DFT results

compound; space group; case; theory; specific surface energy [J/m2]
YInTe3; Cmc21; (010) surface; r²SCAN+rVV10; 0.1